DFT results

Compound, System, Functional, Remark, Shift of the top interface's electron barrier from the stoichiometric interface's [eV]
slab of Pca2_1 Hf0.5Zr0.5O2(111) in contact on both sides with the (111) surface of short-circuited rhodium electrodes, "6 cation planes thick, ordered alloy, fcc Rh strained to fit the film, abrupt single-domain model, polarization counted from cubic fluorite, with 1 O added for each outermost cation at its top interface, polarized away from the top interface", r2SCAN+rVV10, not checked against measurements, 0.77
shorted metal-ferroelectric-metal structure of Pca2_1 Hf0.5Zr0.5O2(001) with O-terminated RuO2(100) as top and bottom electrodes, "8 cation planes thick, ordered alloy, rutile RuO2 strained to fit the film, abrupt single-domain model, polarization counted from cubic fluorite, with 1/2 H added for each outermost cation at its top interface, polarized away from the top interface", PBEsol on r2SCAN+rVV10 geometries, not checked against measurements; sensitive to spin; sensitive to spin in the reference capacitor; the reference film became distorted at an interface, -0.58
slab of Pca2_1 Hf0.5Zr0.5O2(111) in contact on both sides with the (111) surface of short-circuited iridium electrodes, "6 cation planes thick, ordered alloy, fcc Ir strained to fit the film, abrupt single-domain model, polarization counted from cubic fluorite, with 1/2 O added for each outermost cation at its top interface, polarized toward the top interface", r2SCAN+rVV10, not checked against measurements, 0.36
short-circuited Pt(111)/wurtzite AlN(0001)/Pt(111) capacitor, "8 cation planes thick, fcc Pt strained to fit the film, abrupt single-domain model, with 1 N added for each outermost cation at its top interface, polarized away from the top interface", LDA on r2SCAN+rVV10 geometries, not checked against measurements; an electrode reconstructed; an electrode reconstructed in the reference capacitor, 0.49
shorted FeCAP made of (001)-oriented Pca21 ZrO2 and W(110) electrodes, "8 cation planes, bcc W electrodes strained to the film, abrupt interfaces, single domain, P relative to cubic fluorite, top interface with 1/2 O removed and 1/2 F added per outermost cation, P pointing toward the top interface", TASK on r2SCAN+rVV10 geometries, not checked against measurements, -0.40
shorted metal-ferroelectric-metal structure of Pca2_1 Hf0.5Zr0.5O2(001) with Ti-terminated TiN(111) as top and bottom electrodes, "8 cation planes thick, ordered alloy, rock-salt TiN strained to fit the film, abrupt single-domain model, polarization counted from cubic fluorite, with 1/2 O added and 1/2 H added for each outermost cation at its top interface, polarized away from the top interface", LDA on r2SCAN+rVV10 geometries, not checked against measurements; the film became distorted at an interface; the reference film became distorted at an interface, -0.11